Computed values

Task: estimate the DFT (PBEsol) result for CHfNNb (I4_1md).
Answer: elastic stiffness c33 592.2 GPa, elastic stiffness c44 150.1 GPa, Hill-averaged Poisson ratio 0.227, v_L (polycrystal) 7.052 km/s, S-wave velocity of the polycrystalline material 4.191 km/s and Debye temperature from elastic constants 615.7 K

Task: estimate the DFT (PBEsol) result for CaPd5Si (P4/mmm).
Answer: elastic stiffness c33 196.6 GPa, elastic stiffness c44 48.16 GPa, Hill-averaged Poisson ratio 0.341, v_L (polycrystal) 4.805 km/s, S-wave velocity of the polycrystalline material 2.358 km/s and Debye temperature from elastic constants 313.4 K

Task: estimate the DFT (PBEsol) result for CsSbTe2 (R-3m).
Answer: elastic stiffness c33 52.84 GPa, elastic stiffness c44 19.47 GPa, Hill-averaged Poisson ratio 0.266, v_L (polycrystal) 2.965 km/s, S-wave velocity of the polycrystalline material 1.673 km/s and Debye temperature from elastic constants 164.8 K

Q: What does r2SCAN meta-GGA give for PbSi2Sn (R3m)?
A: The elastic stiffness c33 is 99.99 GPa, the elastic stiffness c44 is 24.76 GPa, the maximum zone-centre vibrational frequency of the computational cell is 440.7 cm-1, the Hill-averaged Poisson ratio is 0.288, the v_L (polycrystal) is 3.951 km/s and the S-wave velocity of the polycrystalline material is 2.156 km/s.

Task: estimate the DFT (PBEsol) result for Mo3Ta2Ti (P4/mmm).
Answer: elastic stiffness c33 322.7 GPa, elastic stiffness c44 40.71 GPa, Hill-averaged Poisson ratio 0.384, v_L (polycrystal) 4.967 km/s, S-wave velocity of the polycrystalline material 2.158 km/s and Debye temperature from elastic constants 287.9 K

Q: What does BEEF-vdW give for K2BeO2 (I4/mmm)?
A: The elastic stiffness c33 is 78.66 GPa, the elastic stiffness c44 is 7.36 GPa, the Hill-averaged Poisson ratio is 0.305, the v_L (polycrystal) is 4.778 km/s, the S-wave velocity of the polycrystalline material is 2.531 km/s and the Debye temperature from elastic constants is 313.1 K.

Q: What does DFT (PBEsol) give for BaF6Ge (R-3m)?
A: The elastic stiffness c33 is 125.5 GPa, the elastic stiffness c44 is 19.38 GPa, the Hill-averaged Poisson ratio is 0.306, the v_L (polycrystal) is 4.351 km/s, the S-wave velocity of the polycrystalline material is 2.300 km/s and the Debye temperature from elastic constants is 320.2 K.

Task: estimate the HSE06+D3(BJ) result for Pt3S2Se4 (P-3m1) (remark: doubtful: it relaxed to a cell whose proportions differ from the given one's by over 8%).
Answer: elastic stiffness c33 46.24 GPa, elastic stiffness c44 59.04 GPa and Hill-averaged Poisson ratio 0.199

Task: estimate the HSE06 hybrid DFT result for HfSnV (I4/mmm).
Answer: elastic stiffness c33 219.0 GPa, elastic stiffness c44 70.97 GPa and Hill-averaged Poisson ratio 0.349

Task: estimate the DFT (PBEsol) result for BiGaGe2 (I-42d).
Answer: elastic stiffness c33 78.29 GPa, elastic stiffness c44 32.66 GPa, Hill-averaged Poisson ratio 0.282, v_L (polycrystal) 3.659 km/s, S-wave velocity of the polycrystalline material 2.017 km/s and Debye temperature from elastic constants 222.3 K

Q: What does DFT (PBEsol) give for C3Nb3Ta2V (P3m1)?
A: The elastic stiffness c33 is 466.1 GPa, the elastic stiffness c44 is 71.59 GPa, the Hill-averaged Poisson ratio is 0.316, the v_L (polycrystal) is 6.112 km/s, the S-wave velocity of the polycrystalline material is 3.168 km/s and the Debye temperature from elastic constants is 446.2 K.

Task: estimate the DFT (PBEsol) result for N4Ti2VZr (R3m).
Answer: elastic stiffness c33 496.8 GPa, elastic stiffness c44 217.1 GPa, Hill-averaged Poisson ratio 0.248, v_L (polycrystal) 9.203 km/s, S-wave velocity of the polycrystalline material 5.325 km/s and Debye temperature from elastic constants 825.5 K

Task: estimate the DFT (PBEsol) result for HISSr (P6_3mc).
Answer: elastic stiffness c33 24.91 GPa, elastic stiffness c44 11.28 GPa, Hill-averaged Poisson ratio 0.347, v_L (polycrystal) 2.949 km/s, S-wave velocity of the polycrystalline material 1.428 km/s and Debye temperature from elastic constants 156.2 K

Q: What does DFT (PBEsol) give for C6Si5W (P3m1)?
A: The elastic stiffness c33 is 519.6 GPa, the elastic stiffness c44 is 116.1 GPa, the Hill-averaged Poisson ratio is 0.224, the v_L (polycrystal) is 9.197 km/s, the S-wave velocity of the polycrystalline material is 5.482 km/s and the Debye temperature from elastic constants is 819.1 K.

Task: estimate the HSE06 hybrid DFT result for CaGaRh2Si (I4mm).
Answer: elastic stiffness c33 150.1 GPa, elastic stiffness c44 54.23 GPa, Hill-averaged Poisson ratio 0.269, v_L (polycrystal) 5.362 km/s, S-wave velocity of the polycrystalline material 3.015 km/s and Debye temperature from elastic constants 385.5 K

Q: What does DFT (PBEsol) give for B5P2As2Sb (R3m)?
A: The elastic stiffness c33 is 346.5 GPa, the elastic stiffness c44 is 112.5 GPa, the Hill-averaged Poisson ratio is 0.157, the empirical-model Hv is 18.88 GPa, the v_L (polycrystal) is 8.042 km/s and the S-wave velocity of the polycrystalline material is 5.131 km/s.

Task: estimate the DFT (PBEsol) result for B2CdGeO6 (R-3).
Answer: elastic stiffness c33 174.4 GPa, elastic stiffness c44 48.68 GPa, Hill-averaged Poisson ratio 0.305, v_L (polycrystal) 7.019 km/s, S-wave velocity of the polycrystalline material 3.719 km/s and Debye temperature from elastic constants 579.6 K

Task: estimate the DFT (PBEsol) result for ZrNi2Cu3 (P6/mmm).
Answer: elastic stiffness c33 303.5 GPa, elastic stiffness c44 63.08 GPa, free-carrier plasma energy averaged over all directions 4.166 eV, Drude ħω_p (ab-plane component) 3.351 eV, Drude plasma frequency for light polarized along c 5.442 eV and ⟨ρλ⟩ (orientational average) 12.51 10⁻¹⁶ Ω m²

Q: What does DFT (PBEsol) give for Al3Ca2Mg (R-3m)?
A: The elastic stiffness c33 is 111.5 GPa, the elastic stiffness c44 is 36.13 GPa, the free-carrier plasma energy averaged over all directions is 5.713 eV, the Drude ħω_p (ab-plane component) is 6.130 eV, the Drude plasma frequency for light polarized along c is 4.769 eV and the ⟨ρλ⟩ (orientational average) is 11.32 10⁻¹⁶ Ω m².

Task: estimate the HSE06 hybrid DFT result for La4Al2O (I4/mmm).
Answer: elastic stiffness c33 72.45 GPa, elastic stiffness c44 16.90 GPa and Hill-averaged Poisson ratio 0.296

Task: estimate the DFT (PBEsol) result for CaGeNi4P2 (P4/mmm).
Answer: elastic stiffness c33 230.8 GPa, elastic stiffness c44 78.40 GPa, Hill-averaged Poisson ratio 0.320, v_L (polycrystal) 5.965 km/s, S-wave velocity of the polycrystalline material 3.068 km/s and Debye temperature from elastic constants 429.2 K

Task: estimate the DFT (PBEsol) result for Bi2CaO6 (P-31m).
Answer: elastic stiffness c33 85.70 GPa, elastic stiffness c44 39.30 GPa, Hill-averaged Poisson ratio 0.298, v_L (polycrystal) 4.503 km/s, S-wave velocity of the polycrystalline material 2.414 km/s and Debye temperature from elastic constants 327.2 K

Task: estimate the DFT (PBEsol) result for SiSn9 (I-4).
Answer: elastic stiffness c33 68.21 GPa, elastic stiffness c44 30.64 GPa, maximum zone-centre vibrational frequency of the computational cell 312.4 cm-1, Hill-averaged Poisson ratio 0.270, empirical-model Hv 3.677 GPa and v_L (polycrystal) 3.751 km/s

Task: estimate the DFT (PBEsol) result for PdPtSi (P4/nmm).
Answer: elastic stiffness c33 397.0 GPa, elastic stiffness c44 33.40 GPa, free-carrier plasma energy averaged over all directions 3.395 eV, Drude ħω_p (ab-plane component) 3.568 eV, Drude plasma frequency for light polarized along c 3.020 eV and ⟨ρλ⟩ (orientational average) 33.62 10⁻¹⁶ Ω m²

Q: What does DFT (PBEsol) give for SrPd2Al3 (P6/mmm)?
A: The elastic stiffness c33 is 189.2 GPa, the elastic stiffness c44 is 49.76 GPa, the Hill-averaged Poisson ratio is 0.289, the v_L (polycrystal) is 5.283 km/s, the S-wave velocity of the polycrystalline material is 2.876 km/s and the Debye temperature from elastic constants is 361.0 K.

Q: What does HSE06 hybrid DFT give for Nb2PbC (P63/mmc)?
A: The elastic stiffness c33 is 240.5 GPa, the elastic stiffness c44 is 87.24 GPa, the Hill-averaged Poisson ratio is 0.298, the v_L (polycrystal) is 5.088 km/s, the S-wave velocity of the polycrystalline material is 2.732 km/s and the Debye temperature from elastic constants is 358.4 K.

Q: What does vdW-DF2 give for Cl4K2S (I4/mmm)?
A: The elastic stiffness c33 is 26.54 GPa, the elastic stiffness c44 is 7.53 GPa, the Hill-averaged Poisson ratio is 0.276, the v_L (polycrystal) is 3.700 km/s, the S-wave velocity of the polycrystalline material is 2.057 km/s and the Debye temperature from elastic constants is 219.6 K.

Q: What does DFT (PBEsol) give for Pd2Sn3 (P-3m1)?
A: The elastic stiffness c33 is 88.63 GPa, the elastic stiffness c44 is 19.48 GPa, the Hill-averaged Poisson ratio is 0.416, the v_L (polycrystal) is 3.533 km/s, the S-wave velocity of the polycrystalline material is 1.339 km/s and the Debye temperature from elastic constants is 161.3 K.

Q: What does DFT (PBEsol) give for C2MoSiTi2 (P-6m2)?
A: The elastic stiffness c33 is 359.9 GPa, the elastic stiffness c44 is 175.4 GPa, the Hill-averaged Poisson ratio is 0.239, the v_L (polycrystal) is 8.391 km/s, the S-wave velocity of the polycrystalline material is 4.912 km/s and the Debye temperature from elastic constants is 715.3 K.

Task: estimate the DFT (PBEsol) result for La2RuGaSb (P4/mmm).
Answer: elastic stiffness c33 190.1 GPa, elastic stiffness c44 21.34 GPa, Hill-averaged Poisson ratio 0.302, v_L (polycrystal) 3.970 km/s, S-wave velocity of the polycrystalline material 2.114 km/s and Debye temperature from elastic constants 234.0 K

Task: estimate the HSE06+D3(BJ) result for S10Sn3Zr2 (P-3m1).
Answer: elastic stiffness c33 45.51 GPa, elastic stiffness c44 14.23 GPa and Hill-averaged Poisson ratio 0.228

Q: What does DFT (PBEsol) give for AgGa5Te8 (P-42m)?
A: The elastic stiffness c33 is 44.18 GPa, the elastic stiffness c44 is 19.06 GPa, the Hill-averaged Poisson ratio is 0.281, the v_L (polycrystal) is 3.108 km/s, the S-wave velocity of the polycrystalline material is 1.714 km/s and the Debye temperature from elastic constants is 182.8 K.